Calculated properties

When BiNaTe2 (space group R-3m) is calculated with TASK, the computed band gap is 1.99 eV.
When Ga4LaSr (space group I-4m2) is calculated with DFT-PBEsol, the atomic volume is 23.6 Å^3/atom.
We ran OFR2 on double perovskite Ba2MgO6Te and found that its formation enthalpy is -2.40 eV per atom.
We ran DFT (LDA) on NbRh4Sn2V (space group Cmmm) (remark: not the ground state) and found that its magnetic moment per atom is 0.22 μ_B/atom.
When TaWRe2P4 (space group Fmm2) is calculated with PET-OMat-S (machine-learned potential), the lowest q = 0 optical phonon frequency ν_opt (minus sign if imaginary) is 71.32 cm^-1.
When AlSeZr (space group P4/nmm) is calculated with MACE-MPA-0 (machine-learned potential), the atomic volume is 19.8 Å^3/atom.
When Cu4RhZn (space group F-43m) (using the RhAuCu4 cell parameters) is calculated with MS-B86bl, the density of states N(E) averaged over approximately E_F ± 0.2 eV is 0.467 states/eV per atom.
We ran HSE03 on Mo5Ti (space group Cmmm) (using the VMo5 cell parameters) and found that its density of states N(E) averaged over approximately E_F ± 0.2 eV is 0.382 states/eV per atom.
We ran DFT-PBEsol on Hf3O8Sn (space group P-43m) (remark: without LO-TO splitting) and found that its highest Γ-point phonon frequency is 709 cm^-1.
When C2InSiV4 (space group P-6m2) is calculated with DFT-r2SCAN, the density of states N(E) averaged over approximately E_F ± 0.2 eV is 0.597 states/eV per atom.
When ordered Mg0.75Zn0.25S0.25Te0.75 (space group R3m) is calculated with DFT-PBEsol, the Debye temperature (elastic) is 211.2 K.
When BiLiZr (space group P4/nmm) is calculated with MACE-MPA-0 (machine-learned potential), the shear modulus (VRH average) is 15.72 GPa, the Young's modulus (Voigt–Reuss–Hill average) is 40.20 GPa, the single-crystal elastic constant C11 is 58.99 GPa, the single-crystal elastic constant C12 is 30.18 GPa, the single-crystal elastic constant C13 is 13.50 GPa and the single-crystal elastic constant C33 is 46.67 GPa.
When CaInNY2 (space group P4/mmm) is calculated with OFR2, the atomic volume is 22.1 Å^3/atom.
We ran LMBJ on ordered Ga0.2Al0.8N (space group I-4) and found that its computed band gap is 4.79 eV.
When GeIrPt (space group F-43m) is calculated with DFT (LDA), the formation enthalpy is -0.24 eV per atom.
When HfO4Sn (space group P2/c) is calculated with PET-OMAD-S (machine-learned potential), the bulk modulus B is 168 GPa.
We ran MACE-MPA-0 (machine-learned potential) on BaPSc (space group P4/nmm) and found that its highest phonon frequency at q = 0 for the cell used in the calculation is 279.4 cm^-1.
When CoGaLa2O6 (space group R-3) (using the La2InGaO6 cell parameters) is calculated with r2SCAN-L (remark: doubtful: the cell isn't fully relaxed), the magnetic moment per atom is 0.20 μ_B/atom.
We ran r2SCANh on IrLa6O12 (space group R-3) and found that its maximum site-projected spin moment is 1.460 μB.
When Cs2GeP2 (space group Ibam) (ε_biax = -3.6% in the (100) plane) is calculated with DFT (LDA), the atomic volume is 30.4 Å^3/atom.
We ran DFT-PBEsol on BiInS2 (space group R3m) and found that its computed E_g (direct) is 0.422 eV.
We ran PET-MAD-S 1.6 (machine-learned potential) on Cu4Sn (space group I4/m) (ε_biax = +1.6% in the (001) plane) and found that its atomic volume is 13.6 Å^3/atom.
We ran AM05 on Ge3La2Ru4Zn (space group P-4m2) and found that its computed band gap is 0.00 eV.
We ran DFT-HSE06 on AlAsGa3N3 (space group Pm) and found that its atomic volume is 13.5 Å^3/atom.
We ran DFT-HSE06 on Hf2N2Te (space group Immm) and found that its computed band gap is 1.49 eV.
We ran DFT (LDA) on LaNiSb2 (space group P4/nmm) (ε_biax = +0.5% in the (110) plane) and found that its density of states N(E) averaged over approximately E_F ± 0.2 eV is 0.655 states/eV per atom.
We ran DFT-PBEsol on Cr3N (space group P6322) (ε_biax = -4.5% in the (0001) plane) and found that its lowest q = 0 optical phonon frequency ν_opt (minus sign if imaginary) is 148.2 cm^-1.
We ran DFT-PBEsol on C2CsS6Sc (space group R-3) (remark: doubtful) and found that its orientationally averaged electronic relative permittivity ε_r,∞ is 5.468 and its direction-averaged n(0) is 2.338.
We ran DFT-HSE06 on Li2HgSiSe4 (space group I-42m) and found that its effective mass of electrons is 0.19 m0.
We ran DFT-PBEsol on Ag3BiO6Tl2 (space group C2/m) and found that its formation enthalpy is -0.59 eV per atom.
We ran SG4 on CCdTa2 (space group P63/mmc) and found that its formation enthalpy is -0.40 eV per atom.
We ran DFT (LDA) on CGe3Si2 (space group P3m1) (ε_biax = +0.5% in the (10-10) plane) and found that its atomic volume is 17.9 Å^3/atom.